formula & symmetry & functional & result \\
\hline
molybdenum palladium nickel germanide (MoPdNi2Ge2) & #99 & r2SCAN & cell volume per atom 13.6 Å³/atom \\
MgSiSb2 & #122 & r2SCAN & average electron effective mass 0.40 m_0 \\